Computed values

Q: What does r2SCAN give for an O atom (bonded to 1 In, 2 Ga and 1 Zn; to 1 In, 1 Ga and 1 Zn without the defect; 3.44 Å from the defect) at interstitial H (charge -1; as a hydroxyl; nearest metals In at 2.6 Å, Ga at 2.6 Å, Ga at 3.1 Å, In at 3.3 Å and Ga at 3.4 Å) in amorphous InGaZnO4 of low density (5.53 g/cm³) (remark: not checked against measurements; a learned potential made the glass; metals trap two of the electrons, and in HSE06 such forms are almost never as stable as charge +1; without the cell's charged background, about 0.2 eV higher per unit of positive charge; with the core hole its sign may differ)?
A: The initial-state O 1s binding-energy shift (relative to its element's mean in the defect-free film) is 0.54 eV and the initial-state O 1s binding-energy shift (relative to the same atom without the defect) is 0.57 eV.